First-principles data

1. Pt3Fe in P4/mmm, +1.5% biaxial strain in the (001) plane: GGA-PBEsol magnetic moment 0.00 μB/atom [experiment: unstrained Pt3Fe (disordered fcc, Fm-3m): saturation moment per atom 1 μB (disordered by cold working, low temperature)]